Crystal & Symmetry & System & Functional & Remark & Result \\
\hline
WC & P-6m2 & free-standing 0.6 nm diameter [2-1-10] nanowire, 8 atoms per repeat, as W4C4 & r²SCAN & - & Fermi-level DOS per atom 0.369 states/(eV atom) \\
RuAl & Pm$\bar{3}$m & free-standing (111) nanofilm (thickness 1.12 nm), thickness 13 atomic layers, two Al-terminated surfaces, plus an ordered top-side N adlayer, areal density 6.5 at./nm² & PBEsol on rescaled r²SCAN geometries & - & DOS at E$_F$ per conductor atom 0.790 states/(eV atom) \\
Ir & Fm$\bar{3}$m & free-standing (100) nanofilm (thickness 0.77 nm), 4 layers of atoms, upper face decorated with ordered hydrogen adatoms at an areal density of 6.7 nm⁻² & r²SCAN & - & DOS at E$_F$ per conductor atom 1.22 states/(eV atom) \\
CoSi$_2$ & Fm$\bar{3}$m & free-standing (111) nanofilm (thickness 0.61 nm), atomic layers: 6, termination: Si on Co (both surfaces), as-cut outer layer spacing: 0.77 Å, adsorbate: Cl (ordered, top surface), coverage: 8.2 atoms/nm² & RPBE on rescaled r²SCAN geometries & - & DOS at E$_F$ per conductor atom 0.251 states/(eV atom) \\
Mo3Si & Pm-3n & randomly placed Si atoms on Mo sites, 6.2 per 100 lattice sites, or 8% of the Mo sites & LDA on PBEsol geometries & - & Fermi-level DOS per atom 0.53 states/(eV atom) \\
RhSi & P2$_1$3 & randomly distributed substitutional Rh on Si sites, Si-site fraction 12%, overall site fraction 6.2/100 & r²SCAN on PBEsol geometries & - & Fermi-level DOS per atom 0.46 states/(eV atom) \\
Ti & P6$_3$/mmc & randomly located carbon interstitial defects (C_i), defect-to-lattice-site ratio 12.0:100 & LDA on PBEsol geometries & - & Fermi-level DOS per atom 0.92 states/(eV atom) \\
Rh & Fm-3m & free-standing 0.88 nm thick (111) film, 4 atomic layers & RPBE on rescaled r²SCAN geometries & - & Fermi-level DOS per atom 1.70 states/(eV atom) \\
TiC & Fm$\bar{3}$m & randomly distributed substitutional Cl on C sites, C-site fraction 6%, overall site fraction 2.9/100 & r²SCAN on PBEsol geometries & - & Fermi-level DOS per atom 0.18 states/(eV atom) \\
Rh2Si & Pnma & antisite disorder, long-range order parameter 0.74, where 1 is ordered and 0 random & GGA-PBEsol & the perfect host distorts too & Fermi-level DOS per atom 0.76 states/(eV atom); total energy per atom referenced to the perfect lattice 0.189 eV atom⁻¹ \\
MoP & P$\bar{6}$m2 & freestanding [10$\bar{1}$0]-oriented nanowire, 0.44 nm in diameter,, wire stoichiometry Mo$_3$P$_3$, 6 atoms in the 1D unit cell & PBEsol on rescaled r²SCAN geometries & partly reconstructed from the ideal cut & Fermi-level DOS per atom 0.504 states/(eV atom) \\
NiAl & Pm$\bar{3}$m & randomly distributed substitutional Al on Ni sites, Ni-site fraction 6%, overall site fraction 2.8/100 & r²SCAN on PBEsol geometries & - & Fermi-level DOS per atom 0.35 states/(eV atom) \\